La6In2NO in Fm-3m, neutral missing O atom, 40-atom cell, from the pure elements by r²SCAN -> defect formation energy 7.1 eV
W2N3 in Cm, neutral N vacancy (site 2 of 4), 30-atom cell, W-rich by PET-MAD-S 1.6 (machine-learned potential) -> defect formation energy 1.3 eV
HfFeCo4 in F-43m, neutral Co-on-Hf antisite, 24-atom cell, from the pure elements by HSE (remark: doubtful: it includes the strain energy of another functional's geometry) -> defect formation energy 0.1 eV
Sn6GeSi3 in R3m, neutral Sn vacancy (site 1 of 6), 30-atom cell, from the pure elements by mBEEF (remark: doubtful: it includes the strain energy of another functional's geometry) -> defect formation energy 2.8 eV